First-principles data

We ran r²SCAN on Sc2Mn2Co15 (space group #166) and found that its nearest-neighbour Co–Co distance is 2.35 angstrom, its Mn–Co nearest-neighbor distance is 2.48 angstrom and its Sc–Co nearest-neighbor distance is 2.76 angstrom.
We ran r²SCAN on Nb2MoIn (space group #123) and found that its absorption cross section per unit volume of a small sphere in water from 400 to 700 nm is 8.8 μm²/μm³ and its absorption cross section per unit volume of a small sphere in water from 700 to 1350 nm is 3.7 μm²/μm³.
We ran r²SCAN on ZrTa2C2 (space group Immm) and found that its lightness in the CIE L*a*b* color space is 74, its CIELAB a* (+ red, − green) is 0.00, its b* coordinate in CIELAB colour space is -1 and its C* (CIELAB color) is 1.
We ran r2SCAN+U on schafarzikite (FeSb2O4) and found that its conduction-band density-of-states effective mass is 1.9 m0, its effective density of states for electrons at T = 300 K is 6.6e+19 per cm³, its separation between the lowest conduction band and the next one of the same spin is 0.15 eV, its m_dh* is 28 m0, its N_v at 300 K is 3.7e+21 per cm³ and its separation of the two highest valence bands in the VBM spin channel is 0.00 eV.